Calculated properties

[RPBE on rescaled r2SCAN geometries] niobium (Im-3m), freestanding 1.17-nm-thick (110)-oriented thin film, 5-atomic-layer slab, ordered H adsorption on the top side at a coverage of 6.4 × 10¹⁴ atoms/cm², conduction along [001] at 300 K (remark: not checked against measurements): G_ball/W = 22.3 G₀/nm, ballistic Landauer conductance per cross-sectional area G/A = 1.46 ×10¹⁵ S/m², ballistic conductance per unit area normalised by its bulk value = 0.771, conductivity relative to bulk at the same constant relaxation time = 0.670, ballistic conductance ratio G/G_clean (same crystallographic direction) = 0.898
[r2SCAN on rescaled PBEsol geometries] Co (P63/mmc), free-standing 1.19 nm thick (0001) film, 6 atomic layers, with 9.6 Cl atoms/nm² adsorbed in an ordered layer on the top face, 300 K, current along [11-20] (remark: not checked against measurements; the adsorbed atoms are so close that they probably repel and overlap): G_ball/W = 13.9 G₀/nm, ballistic Landauer conductance per cross-sectional area G/A = 0.896 ×10¹⁵ S/m², ballistic conductance per unit area normalised by its bulk value = 0.845, conductivity relative to bulk at the same constant relaxation time = 0.765, ratio of majority-spin to total ballistic conductance = 53 %
[PBEsol on rescaled r2SCAN geometries] PtAl (P213), free-standing 1.22 nm thick (100) film, 10 atomic layers, both faces Al/Pt-terminated and cut 0.92 Å above the next Al/Pt layer, with 4.2 N atoms/nm² adsorbed in an ordered layer on the top face, 300 K, current along the more conductive in-plane <100> axis (remark: not checked against measurements): G_ball/W = 3.77 G₀/nm, ballistic Landauer conductance per cross-sectional area G/A = 0.240 ×10¹⁵ S/m², ballistic conductance per unit area normalised by its bulk value = 1.15, conductivity relative to bulk at the same constant relaxation time = 0.912, ballistic conductance ratio G/G_clean (same crystallographic direction) = 0.738
[PBEsol + non-self-consistent spin-orbit coupling on rescaled r2SCAN geometries] niobium disilicide (P6222), freestanding 1.62-nm-thick (10-10)-oriented thin film, 23 atomic planes thick, silicon outermost on each side, initially 0.66 Å from the silicon plane beneath, conduction along [0001] at 300 K (remark: not checked against measurements): G_ball/W = 5.82 G₀/nm, ballistic Landauer conductance per cross-sectional area G/A = 0.280 ×10¹⁵ S/m², ballistic conductance per unit area normalised by its bulk value = 0.797, conductivity relative to bulk at the same constant relaxation time = 0.307
[RPBE on rescaled r2SCAN geometries] CuAl2 (I4/mcm), free-standing 0.75 nm thick (101) film, 12 atomic layers, both faces Al-terminated and cut 0.34 Å above the next Cu layer, with 4.3 O atoms/nm² adsorbed in an ordered layer on the top face, 300 K, current along [1-1-1] (remark: not checked against measurements): ballistic conductance per unit width for a Fermi level shift of -0.2 eV = 5.20 G₀/nm, ballistic conductance per unit width for a Fermi level shift of -0.1 eV = 4.78 G₀/nm, ballistic conductance per unit width for a Fermi level shift of +0.1 eV = 4.64 G₀/nm, ballistic conductance per unit width for a Fermi level shift of +0.2 eV = 5.56 G₀/nm
[r²SCAN] Al3Ir (P63/mmc), free-standing 1.16 nm thick (0001) film, 9 atomic layers, both faces Al-terminated and cut 1.32 Å above the next Al/Ir layer, 300 K, current along [11-20] (remark: not checked against measurements; magnetic here, unlike the bulk, perhaps spuriously): ballistic conductance per unit width for a Fermi level shift of -0.2 eV = 6.98 G₀/nm, ballistic conductance per unit width for a Fermi level shift of -0.1 eV = 6.43 G₀/nm, ballistic conductance per unit width for a Fermi level shift of +0.1 eV = 5.48 G₀/nm, ballistic conductance per unit width for a Fermi level shift of +0.2 eV = 5.12 G₀/nm
[RPBE on rescaled r2SCAN geometries] Al3Hf (I4/mmm), freestanding 0.94-nm-thick (112)-oriented thin film, D022 structure, 4 atomic planes, 300 K, transport direction [11-1] (remark: not checked against measurements): G_ball/W = 4.98 G₀/nm, ballistic Landauer conductance per cross-sectional area G/A = 0.406 ×10¹⁵ S/m², ballistic conductance per unit area normalised by its bulk value = 0.856, conductivity relative to bulk at the same constant relaxation time = 0.496
[r²SCAN] ditantalum silicide (I4/mcm), freestanding 0.78-nm-thick (101)-oriented thin film, [010] transport at 300 K, 12 atomic layers, two Ta-terminated surfaces with an as-cut outer Ta–Si interlayer distance of 0.34 Å (remark: not checked against measurements): ballistic conductance per unit width for a Fermi level shift of -0.2 eV = 3.67 G₀/nm, ballistic conductance per unit width for a Fermi level shift of -0.1 eV = 4.14 G₀/nm, ballistic conductance per unit width for a Fermi level shift of +0.1 eV = 3.63 G₀/nm, ballistic conductance per unit width for a Fermi level shift of +0.2 eV = 3.85 G₀/nm
[PBEsol + non-self-consistent spin-orbit coupling on rescaled r2SCAN geometries] tantalum phosphide (I41md), freestanding 3.04-nm-thick (112)-oriented thin film, 28 atomic layers thick, inequivalent surfaces, Ta termination on top, current in the [1-10] direction at 300 K (remark: not checked against measurements; functionals differ widely on its moments): G_ball/W = 4.19 G₀/nm, ballistic Landauer conductance per cross-sectional area G/A = 0.107 ×10¹⁵ S/m², ballistic conductance per unit area normalised by its bulk value = 2.81, conductivity relative to bulk at the same constant relaxation time = 1.24
[RPBE on rescaled r2SCAN geometries] triniobium aluminide (Pm-3n), freestanding 0.72-nm-thick (100)-oriented thin film, 5-layer slab, Al/Nb-terminated on both sides, transport along the lower-conductivity in-plane <100> direction at 300 K (remark: not checked against measurements; functionals differ widely on its moments): G_ball/W = 5.42 G₀/nm, ballistic Landauer conductance per cross-sectional area G/A = 0.583 ×10¹⁵ S/m², ballistic conductance per unit area normalised by its bulk value = 0.607, conductivity relative to bulk at the same constant relaxation time = 0.521
[RPBE on rescaled r2SCAN geometries] Pt2Al3 (P-3m1), freestanding 2.99-nm-thick (10-10)-oriented thin film, 25 atomic layers thick, Al-terminated top and bottom, current in the [1-210] direction at 300 K (remark: not checked against measurements): ballistic conductance per unit width for a Fermi level shift of -0.2 eV = 18.2 G₀/nm, ballistic conductance per unit width for a Fermi level shift of -0.1 eV = 16.6 G₀/nm, ballistic conductance per unit width for a Fermi level shift of +0.1 eV = 15.5 G₀/nm, ballistic conductance per unit width for a Fermi level shift of +0.2 eV = 15.6 G₀/nm
[PBEsol on rescaled r2SCAN geometries] hafnium disilicide (Cmcm), freestanding 1.18-nm-thick (110)-oriented thin film, 20 atomic planes thick, silicon outermost on each side, initially 0.38 Å from the silicon plane beneath, conduction along [1-10] at 300 K (remark: not checked against measurements): G_ball/W = 3.34 G₀/nm, ballistic Landauer conductance per cross-sectional area G/A = 0.220 ×10¹⁵ S/m², ballistic conductance per unit area normalised by its bulk value = 0.851, conductivity relative to bulk at the same constant relaxation time = 0.529
[PBEsol on rescaled r2SCAN geometries] NbAs (I41md), free-standing 2.95 nm thick (001) film, 20 atomic layers, unlike faces with the top one Nb-terminated, 300 K, current along the more conductive in-plane <100> axis (remark: not checked against measurements): G_ball/W = 9.01 G₀/nm, ballistic Landauer conductance per cross-sectional area G/A = 0.239 ×10¹⁵ S/m², ballistic conductance per unit area normalised by its bulk value = 4.40, conductivity relative to bulk at the same constant relaxation time = 3.05, ratio of majority-spin to total ballistic conductance = 50 %
[RPBE on rescaled r2SCAN geometries] ZrSi2 (Cmcm), free-standing 3.22 nm thick (010) film, 21 atomic layers, both faces Si-terminated and cut 2.14 Å above the next Zr layer, 300 K, current along [100] (remark: not checked against measurements): ballistic conductance per unit width for a Fermi level shift of -0.2 eV = 15.6 G₀/nm, ballistic conductance per unit width for a Fermi level shift of -0.1 eV = 15.0 G₀/nm, ballistic conductance per unit width for a Fermi level shift of +0.1 eV = 15.7 G₀/nm, ballistic conductance per unit width for a Fermi level shift of +0.2 eV = 17.4 G₀/nm
[PBEsol on rescaled r2SCAN geometries] osmium monosilicide (Pm-3m), freestanding 1.1-nm-thick (111)-oriented thin film, 13 atomic layers thick, Si-terminated top and bottom, current in the [10-1] direction at 300 K (remark: not checked against measurements): ballistic conductance per unit width for a Fermi level shift of -0.2 eV = 9.19 G₀/nm, ballistic conductance per unit width for a Fermi level shift of -0.1 eV = 9.72 G₀/nm, ballistic conductance per unit width for a Fermi level shift of +0.1 eV = 7.33 G₀/nm, ballistic conductance per unit width for a Fermi level shift of +0.2 eV = 6.33 G₀/nm
[RPBE on rescaled r2SCAN geometries] AuAl2 (Fm-3m), free-standing 0.69 nm thick (111) film, 6 atomic layers, both faces Al-terminated and cut 0.87 Å above the next Au layer, 300 K, current along [10-1] (remark: not checked against measurements): ballistic conductance per unit width for a Fermi level shift of -0.2 eV = 6.83 G₀/nm, ballistic conductance per unit width for a Fermi level shift of -0.1 eV = 6.00 G₀/nm, ballistic conductance per unit width for a Fermi level shift of +0.1 eV = 7.67 G₀/nm, ballistic conductance per unit width for a Fermi level shift of +0.2 eV = 6.65 G₀/nm
[PBEsol on rescaled r2SCAN geometries] Ni2Al3 (P-3m1), freestanding 1.8-nm-thick (10-10)-oriented thin film, 16 atomic layers thick, Al-terminated top and bottom, current in the [1-210] direction at 300 K (remark: not checked against measurements): ballistic conductance per unit width for a Fermi level shift of -0.2 eV = 12.2 G₀/nm, ballistic conductance per unit width for a Fermi level shift of -0.1 eV = 11.5 G₀/nm, ballistic conductance per unit width for a Fermi level shift of +0.1 eV = 12.3 G₀/nm, ballistic conductance per unit width for a Fermi level shift of +0.2 eV = 12.4 G₀/nm
[RPBE on rescaled r2SCAN geometries] Al2Sc (Fd-3m), freestanding 0.65-nm-thick (111)-oriented thin film, [1-21] transport at 300 K, 5 atomic layers, two Al-terminated surfaces with an as-cut outer Al–Sc interlayer distance of 1.64 Å (remark: not checked against measurements; very sensitive to the Fermi level): ballistic conductance per unit width for a Fermi level shift of -0.2 eV = 5.24 G₀/nm, ballistic conductance per unit width for a Fermi level shift of -0.1 eV = 5.85 G₀/nm, ballistic conductance per unit width for a Fermi level shift of +0.1 eV = 2.54 G₀/nm, ballistic conductance per unit width for a Fermi level shift of +0.2 eV = 2.59 G₀/nm
[PBEsol on rescaled r2SCAN geometries] tantalum nitride (Fm-3m), freestanding 1.1-nm-thick (100)-oriented thin film, at 300 K, for charge transport in the [001] direction in a slab of 5 atomic planes (remark: not checked against measurements): G_ball/W = 14.4 G₀/nm, ballistic Landauer conductance per cross-sectional area G/A = 1.02 ×10¹⁵ S/m², ballistic conductance per unit area normalised by its bulk value = 0.680, conductivity relative to bulk at the same constant relaxation time = 0.469
[PBEsol on rescaled r2SCAN geometries] niobium phosphide (I41md), freestanding 1.84-nm-thick (100)-oriented thin film, at 300 K, for charge transport in the [001] direction in a slab of 11 atomic planes (remark: not checked against measurements; functionals differ widely on its moments; very sensitive to the Fermi level): G_ball/W = 1.45 G₀/nm, ballistic Landauer conductance per cross-sectional area G/A = 0.0615 ×10¹⁵ S/m², ballistic conductance per unit area normalised by its bulk value = 2.29, conductivity relative to bulk at the same constant relaxation time = 1.06
[PBEsol on rescaled r2SCAN geometries] Os2Al3 (I4/mmm), freestanding 0.22-nm-thick (110)-oriented thin film, 1 monolayer, 300 K, transport along [1-10] (remark: not checked against measurements): ballistic conductance per unit width for a Fermi level shift of -0.2 eV = 3.72 G₀/nm, ballistic conductance per unit width for a Fermi level shift of -0.1 eV = 3.39 G₀/nm, ballistic conductance per unit width for a Fermi level shift of +0.1 eV = 3.21 G₀/nm, ballistic conductance per unit width for a Fermi level shift of +0.2 eV = 2.70 G₀/nm
[PBEsol + non-self-consistent spin-orbit coupling on rescaled r2SCAN geometries] MoP (P-6m2), free-standing 1.13 nm thick (11-20) film, 7 atomic layers, with 5.6 F atoms/nm² adsorbed in an ordered layer on the top face, 300 K, current along [0001] (remark: not checked against measurements; functionals differ widely on its moments): G_ball/W = 8.26 G₀/nm, ballistic Landauer conductance per cross-sectional area G/A = 0.569 ×10¹⁵ S/m², ballistic conductance per unit area normalised by its bulk value = 0.751, conductivity relative to bulk at the same constant relaxation time = 0.390, ballistic conductance ratio G/G_clean (same crystallographic direction) = 1.31
[r²SCAN] palladium monosilicide (Pnma), freestanding 0.86-nm-thick (010)-oriented thin film, at 300 K, for charge transport in the [001] direction in a slab of 5 atomic planes (remark: not checked against measurements): ballistic conductance per unit width for a Fermi level shift of -0.2 eV = 3.81 G₀/nm, ballistic conductance per unit width for a Fermi level shift of -0.1 eV = 3.98 G₀/nm, ballistic conductance per unit width for a Fermi level shift of +0.1 eV = 4.08 G₀/nm, ballistic conductance per unit width for a Fermi level shift of +0.2 eV = 3.82 G₀/nm
[r²SCAN] scandium trialuminide (Pm-3m), freestanding 0.47-nm-thick (111)-oriented thin film, at 300 K, for charge transport in the [1-21] direction in a slab of 2 atomic planes (remark: not checked against measurements): ballistic conductance per unit width for a Fermi level shift of +0.2 eV = 4.95 G₀/nm